First-principles data

orthorhombic BaAuGa2 (Cmcm, #63)
functional: r²SCAN
crystal density: 7.931 g/cm^3
⟨dNN⟩: 2.849 Å
cell parameter a: 4.359 Å
unit-cell parameter b: 12.47 Å
lattice constant c: 7.296 Å
Au-site bond length averaged over the 6 nearest neighbours: 2.656 Å

hexagonal CuSi (P63/mmc, #194)
functional: PBEsol+D3(BJ)
calculated band-gap energy: 0.00 eV

cubic Pb2FeBiO6 (Fm-3m, #225), constrained to the Ba2FeBiO6 lattice
functional: PBEsol
density of electronic states g(E) within roughly 0.2 eV on either side of the Fermi level: 0.163 states/eV per atom
spin polarisation of the electronic states near the Fermi level: -83.95 %
maximum local spin moment: 2.456 Bohr magnetons

tetragonal KLaSn2O6 (P4/mmm, #123)
functional: MACE-MPA-0 (machine-learned potential)
V/N: 13.8 Å^3/atom